First-principles data

Cd2Zn2S3Se (R3m) by PET-MAD-S 1.6+D3(BJ) (machine-learned potential) (remark: without LO-TO splitting) => highest optical phonon frequency at Γ 336 1/cm
BaSrO4 (C2/m), at 16 GPa by sX-LDA => calculated VBM–CBM gap 4.00 eV
In5GaSb3As3 (Cm) by MACE-MPA-0 (machine-learned potential) => ΔEf -0.17 eV per atom
Ni5Si (C2/m) by SevenNet-l3i5 (machine-learned potential) => lowest ω_opt(Γ) (< 0 if imaginary) 116.2 1/cm
Sr2MgAsPO8 (R3m) by MACE-MPA-0 (machine-learned potential) => lowest ω_opt(Γ) (< 0 if imaginary) -87.99 1/cm
Hf2S3 (C2/m) by r²SCAN => elastic-constant Debye temperature TD 328.2 K
Hg2ZnSb2 (P3m1) by r²SCAN => volume per atom 26.2 Å^3/atom
COSe (R3m) by HSE06+D3 => calculated VBM–CBM gap 5.30 eV
Pb2Ti4O9F2 (C2/m), +2% biaxial strain in the (010) plane by PET-OMat-S (machine-learned potential) => volume per atom 13.2 Å^3/atom
CoPtNi2Si4 (Amm2), Amm2 order with 60% unlike pairs by LDA => calculated VBM–CBM gap 0.00 eV
Ag3P11 (Cm) by LDA => calculated Eg (direct) 1.121 eV
Mo2VReS8 (Imm2) by r2SCAN+D3(BJ) => ΔEf -1.03 eV per atom
Tl4C2Te5Se (C2) by PET-MAD-S 1.6 (machine-learned potential) => lowest ω_opt(Γ) (< 0 if imaginary) 14.47 1/cm
UCr2 (Fd-3m) by HSE06 => ΔEf 1.08 eV per atom
CaAg2Ge2 (I4/mmm), +4.5% biaxial strain in the (001) plane by r²SCAN => calculated VBM–CBM gap 0.00 eV
VTe (Cmcm), -1% biaxial strain in the (001) plane by HSE06 => maximum spin magnetic moment on a single atom 2.454 μ_B